Simulation summary

Ca2Mg2ThGe3O12 (No. 73)
functional: r2SCAN
magnetic moment per atom: 0.0 μ_B/atom

beryllium phosphide (Be3P2) (No. 115)
functional: r2SCAN
magnetic moment per atom: 0.0 μ_B/atom

Sc3Cu5 (No. 123)
functional: PBEsol
magnetic moment per atom: 0.0 μ_B/atom

Fe3PtC (No. 221)
functional: r2SCAN
magnetic moment per atom: 1.7 μ_B/atom

Pr7O8Te2 (I4mm)
functional: r²SCAN+rVV10
remark: 4f moments left out; the magnetic order is undecided
magnetic moment per atom: 0.0 μ_B/atom

CsAg2VSeS3 (No. 5)
functional: r²SCAN+rVV10
magnetic moment per atom: 0.0 μ_B/atom

Zr3Be2Pb2Si2 (No. 164)
functional: r2SCAN
magnetic moment per atom: 0.0 μ_B/atom

Mg3Ag5 (No. 10)
functional: r2SCAN
magnetic moment per atom: 0.0 μ_B/atom